{"formula": "amorphous Si3N4 with 4.3 NH2 and 4.3 NH per nm², carrying the product of Ru(chd)(CO)3 → Ru(chd)(CO)2* + CO", "case": "reaction Ru(chd)(CO)2* + H2 → Ru(chd)(CO)2(H2) (which leaves the surface), 1.16 nm² cell, gas at 10 Pa", "xc": "transition-state theory on HSE06-D3(BJ)//r2SCAN+rVV10", "remark": "not checked against measurements; its edge-sharing tetrahedra may be unusually reactive; one patch of a glass that a learned potential made; the slab has a lower form", "Arrhenius activation energy for reaction from the adsorbed state (250 °C) [eV]": 0.85, "log10 of the forward rate constant from the adsorbed state (s⁻¹) at 250 °C": 4.3, "common logarithm of the rate coefficient for the reverse process (per second) at 250 °C": 7.8, "Arrhenius activation energy for product desorption into the gas phase at 250 °C [eV]": 0.65, "log10(k_des/s⁻¹) of the gaseous product at 250 °C": 11.4, "base-10 logarithm of the reactive sticking coefficient, 250 °C": -8.0}